We ran HSE06 on a Si vacancy near the interface of nitrided SiO2 on the polar faces of 4H-SiC (3.8 Å into the 4H-SiC from interface 2, the C face, (000-1), of 4H-SiC against nitrided SiO2, at a site bonded to 4 C) (remark: one site in one model; the defect moves or rebonds away from this site; its rebonding leaves an atom further out short of a bond) and found that its net magnetic moment (spin only) in charge state +1 is 1 μ_B, its shortest C–C internuclear distance across the vacancy with defect charge q = +1 is 1.57 Å and its largest atomic Hirshfeld spin population, on C, charge state +1 is 0.48 μ_B.